scalar-relativistic MP2 run on two-atom system of uncharged Sr and Mo in free space, lowest electronic state found, classical scattering by the repulsive part of the potential, by centre-of-mass energy (remark: not checked against measurements; less sure, as one determinant describes the pair poorly) finished: momentum-transfer cross section (at 100 eV) = 4.78 Å², momentum-transfer cross section (at 300 eV) = 3.06 Å², momentum-transfer cross section (at 1000 eV) = 1.67 Å², momentum-transfer cross section (at 3000 eV) = 0.866 Å²
scalar-relativistic Hartree-Fock run on an isolated pair of neutral Ar and Se atoms, lowest electronic state found, classical scattering by the repulsive part of the potential, by centre-of-mass energy (remark: not checked against measurements) finished: momentum-transfer cross section (at 100 eV) = 3.99 Å², momentum-transfer cross section (at 300 eV) = 2.33 Å², momentum-transfer cross section (at 1000 eV) = 1.12 Å², momentum-transfer cross section (at 3000 eV) = 0.540 Å²
scalar-relativistic Hartree-Fock run on two-atom system of uncharged Cr and Ag in free space, lowest electronic state found, classical scattering by the repulsive part of the potential, by centre-of-mass energy (remark: not checked against measurements) finished: momentum-transfer cross section (at 100 eV) = 4.21 Å², momentum-transfer cross section (at 300 eV) = 2.53 Å², momentum-transfer cross section (at 1000 eV) = 1.39 Å², momentum-transfer cross section (at 3000 eV) = 0.733 Å²
scalar-relativistic Hartree-Fock run on two-atom system of uncharged Cr and Ga in free space, lowest electronic state found, classical scattering by the repulsive part of the potential, by centre-of-mass energy (remark: not checked against measurements) finished: momentum-transfer cross section (at 100 eV) = 3.72 Å², momentum-transfer cross section (at 300 eV) = 2.19 Å², momentum-transfer cross section (at 1000 eV) = 1.10 Å², momentum-transfer cross section (at 3000 eV) = 0.572 Å²